Simulation summary

We ran scalar-relativistic CCSD(T) on an isolated neutral N–Re atom pair (lowest electronic state obtained, classical binary collision, repulsive part of the potential only, energy in the centre-of-mass frame) (remark: not checked against measurements) and found that its transport cross-section σtr at E = 100 eV is 2.64 Å², its transport cross-section σtr at E = 300 eV is 1.66 Å², its transport cross-section σtr at E = 1000 eV is 0.862 Å² and its transport cross-section σtr at E = 3000 eV is 0.413 Å².
We ran scalar-relativistic PBE0 on an isolated neutral Na–Kr atom pair (lowest electronic state obtained, classical binary collision, repulsive part of the potential only, energy in the centre-of-mass frame) (remark: not checked against measurements) and found that its transport cross-section σtr at E = 100 eV is 3.34 Å², its transport cross-section σtr at E = 300 eV is 1.84 Å², its transport cross-section σtr at E = 1000 eV is 0.905 Å² and its transport cross-section σtr at E = 3000 eV is 0.408 Å².
We ran scalar-relativistic MP2 on an isolated neutral P–Rb atom pair (lowest electronic state obtained, classical binary collision, repulsive part of the potential only, energy in the centre-of-mass frame) (remark: not checked against measurements) and found that its transport cross-section σtr at E = 100 eV is 4.03 Å², its transport cross-section σtr at E = 300 eV is 2.32 Å², its transport cross-section σtr at E = 1000 eV is 1.09 Å² and its transport cross-section σtr at E = 3000 eV is 0.513 Å².
When an isolated neutral B–Ir atom pair (lowest electronic state obtained, classical binary collision, repulsive part of the potential only, energy in the centre-of-mass frame) is calculated with scalar-relativistic MP2 (remark: not checked against measurements; far from CCSD(T), as second order isn't enough), the transport cross-section σtr at E = 100 eV is 2.48 Å², the transport cross-section σtr at E = 300 eV is 1.49 Å², the transport cross-section σtr at E = 1000 eV is 0.727 Å² and the transport cross-section σtr at E = 3000 eV is 0.334 Å².
When an isolated neutral Kr–Zr atom pair (lowest electronic state obtained, classical binary collision, repulsive part of the potential only, energy in the centre-of-mass frame) is calculated with scalar-relativistic PBE0 (remark: not checked against measurements), the transport cross-section σtr at E = 100 eV is 5.05 Å², the transport cross-section σtr at E = 300 eV is 3.05 Å², the transport cross-section σtr at E = 1000 eV is 1.58 Å² and the transport cross-section σtr at E = 3000 eV is 0.827 Å².
We ran scalar-relativistic Hartree-Fock on an isolated pair of neutral O and Ru atoms (lowest electronic state found, classical scattering by the repulsive part of the potential, by centre-of-mass energy) (remark: not checked against measurements) and found that its transport cross-section σtr at E = 100 eV is 2.48 Å², its transport cross-section σtr at E = 300 eV is 1.55 Å², its transport cross-section σtr at E = 1000 eV is 0.809 Å² and its transport cross-section σtr at E = 3000 eV is 0.368 Å².
When an isolated neutral Ga–Te atom pair (lowest electronic state obtained, classical binary collision, repulsive part of the potential only, energy in the centre-of-mass frame) is calculated with scalar-relativistic PBE0 (remark: not checked against measurements), the transport cross-section σtr at E = 100 eV is 4.55 Å², the transport cross-section σtr at E = 300 eV is 2.92 Å², the transport cross-section σtr at E = 1000 eV is 1.64 Å² and the transport cross-section σtr at E = 3000 eV is 0.857 Å².
We ran scalar-relativistic MP2 on an isolated neutral N–Se atom pair (lowest electronic state obtained, classical binary collision, repulsive part of the potential only, energy in the centre-of-mass frame) (remark: not checked against measurements; less sure, as one determinant describes the pair poorly) and found that its transport cross-section σtr at E = 300 eV is 1.41 Å², its transport cross-section σtr at E = 1000 eV is 0.648 Å² and its transport cross-section σtr at E = 3000 eV is 0.284 Å².
We ran scalar-relativistic PBE0 on an isolated pair of neutral Mn and Cu atoms (lowest electronic state found, classical scattering by the repulsive part of the potential, by centre-of-mass energy) (remark: not checked against measurements) and found that its transport cross-section σtr at E = 100 eV is 3.28 Å², its transport cross-section σtr at E = 300 eV is 1.98 Å², its transport cross-section σtr at E = 1000 eV is 1.06 Å² and its transport cross-section σtr at E = 3000 eV is 0.560 Å².
We ran scalar-relativistic ωB97M-V on an isolated pair of neutral Rh atoms (lowest electronic state found, classical scattering by the repulsive part of the potential, by centre-of-mass energy) (remark: not checked against measurements) and found that its transport cross-section σtr at E = 100 eV is 4.56 Å², its transport cross-section σtr at E = 300 eV is 3.04 Å², its transport cross-section σtr at E = 1000 eV is 1.80 Å² and its transport cross-section σtr at E = 3000 eV is 0.993 Å².
We ran scalar-relativistic CCSD(T) on an isolated neutral Si–I atom pair (lowest electronic state obtained, classical binary collision, repulsive part of the potential only, energy in the centre-of-mass frame) (remark: not checked against measurements) and found that its transport cross-section σtr at E = 100 eV is 4.40 Å², its transport cross-section σtr at E = 300 eV is 2.53 Å² and its transport cross-section σtr at E = 1000 eV is 1.28 Å².
When the isolated neutral Mo–Mo diatomic system (lowest electronic state obtained, classical binary collision, repulsive part of the potential only, energy in the centre-of-mass frame) is calculated with scalar-relativistic CCSD(T) (remark: not checked against measurements; less sure, as one determinant describes the pair poorly), the transport cross-section σtr at E = 100 eV is 4.34 Å², the transport cross-section σtr at E = 300 eV is 2.96 Å², the transport cross-section σtr at E = 1000 eV is 1.74 Å² and the transport cross-section σtr at E = 3000 eV is 0.918 Å².
When an isolated pair of neutral Mg and Hg atoms (lowest electronic state found, classical scattering by the repulsive part of the potential, by centre-of-mass energy) is calculated with scalar-relativistic CCSD(T) (remark: not checked against measurements), the transport cross-section σtr at E = 100 eV is 4.09 Å² and the transport cross-section σtr at E = 300 eV is 2.46 Å².
We ran scalar-relativistic LDA on an isolated neutral O–Ni atom pair (lowest electronic state obtained, classical binary collision, repulsive part of the potential only, energy in the centre-of-mass frame) (remark: not checked against measurements) and found that its transport cross-section σtr at E = 100 eV is 2.01 Å², its transport cross-section σtr at E = 300 eV is 1.17 Å², its transport cross-section σtr at E = 1000 eV is 0.593 Å² and its transport cross-section σtr at E = 3000 eV is 0.263 Å².
When an isolated neutral Kr–Rb atom pair (lowest electronic state obtained, classical binary collision, repulsive part of the potential only, energy in the centre-of-mass frame) is calculated with scalar-relativistic LDA (remark: not checked against measurements), the transport cross-section σtr at E = 100 eV is 5.20 Å², the transport cross-section σtr at E = 300 eV is 2.99 Å², the transport cross-section σtr at E = 1000 eV is 1.52 Å² and the transport cross-section σtr at E = 3000 eV is 0.799 Å².
When the isolated neutral Ba–Ba diatomic system (lowest electronic state obtained, classical binary collision, repulsive part of the potential only, energy in the centre-of-mass frame) is calculated with scalar-relativistic LDA (remark: not checked against measurements), the transport cross-section σtr at E = 100 eV is 6.87 Å², the transport cross-section σtr at E = 300 eV is 4.12 Å², the transport cross-section σtr at E = 1000 eV is 2.18 Å² and the transport cross-section σtr at E = 3000 eV is 1.15 Å².
We ran scalar-relativistic CCSD(T) on an isolated pair of neutral As and Ru atoms (lowest electronic state found, classical scattering by the repulsive part of the potential, by centre-of-mass energy) (remark: not checked against measurements) and found that its transport cross-section σtr at E = 100 eV is 4.38 Å², its transport cross-section σtr at E = 300 eV is 2.83 Å², its transport cross-section σtr at E = 1000 eV is 1.52 Å² and its transport cross-section σtr at E = 3000 eV is 0.816 Å².
When the isolated neutral Sb–Sb diatomic system (lowest electronic state obtained, classical binary collision, repulsive part of the potential only, energy in the centre-of-mass frame) is calculated with scalar-relativistic LDA (remark: not checked against measurements), the transport cross-section σtr at E = 100 eV is 5.58 Å², the transport cross-section σtr at E = 300 eV is 3.65 Å², the transport cross-section σtr at E = 1000 eV is 2.09 Å² and the transport cross-section σtr at E = 3000 eV is 1.12 Å².
When an isolated neutral C–I atom pair (lowest electronic state obtained, classical binary collision, repulsive part of the potential only, energy in the centre-of-mass frame) is calculated with scalar-relativistic r2SCAN (remark: not checked against measurements), the transport cross-section σtr at E = 100 eV is 3.08 Å², the transport cross-section σtr at E = 300 eV is 1.72 Å², the transport cross-section σtr at E = 1000 eV is 0.802 Å² and the transport cross-section σtr at E = 3000 eV is 0.345 Å².
When an isolated neutral C–Ag atom pair (lowest electronic state obtained, classical binary collision, repulsive part of the potential only, energy in the centre-of-mass frame) is calculated with scalar-relativistic CCSD(T) (remark: not checked against measurements), the transport cross-section σtr at E = 100 eV is 2.45 Å², the transport cross-section σtr at E = 300 eV is 1.47 Å², the transport cross-section σtr at E = 1000 eV is 0.720 Å² and the transport cross-section σtr at E = 3000 eV is 0.315 Å².
When an isolated neutral Ar–Au atom pair (lowest electronic state obtained, classical binary collision, repulsive part of the potential only, energy in the centre-of-mass frame) is calculated with scalar-relativistic LDA (remark: not checked against measurements), the transport cross-section σtr at E = 100 eV is 4.30 Å², the transport cross-section σtr at E = 300 eV is 2.69 Å², the transport cross-section σtr at E = 1000 eV is 1.49 Å² and the transport cross-section σtr at E = 3000 eV is 0.769 Å².
When an isolated neutral Kr–Nb atom pair (lowest electronic state obtained, classical binary collision, repulsive part of the potential only, energy in the centre-of-mass frame) is calculated with scalar-relativistic Hartree-Fock (remark: not checked against measurements), the transport cross-section σtr at E = 100 eV is 5.13 Å², the transport cross-section σtr at E = 300 eV is 3.10 Å², the transport cross-section σtr at E = 1000 eV is 1.60 Å² and the transport cross-section σtr at E = 3000 eV is 0.835 Å².
When an isolated neutral Zn–As atom pair (lowest electronic state obtained, classical binary collision, repulsive part of the potential only, energy in the centre-of-mass frame) is calculated with scalar-relativistic LDA (remark: not checked against measurements), the transport cross-section σtr at E = 100 eV is 3.63 Å², the transport cross-section σtr at E = 300 eV is 2.32 Å², the transport cross-section σtr at E = 1000 eV is 1.29 Å² and the transport cross-section σtr at E = 3000 eV is 0.660 Å².
When an isolated neutral Al–Fe atom pair (lowest electronic state obtained, classical binary collision, repulsive part of the potential only, energy in the centre-of-mass frame) is calculated with scalar-relativistic PBE0 (remark: not checked against measurements), the transport cross-section σtr at E = 100 eV is 2.88 Å², the transport cross-section σtr at E = 300 eV is 1.70 Å², the transport cross-section σtr at E = 1000 eV is 0.798 Å² and the transport cross-section σtr at E = 3000 eV is 0.364 Å².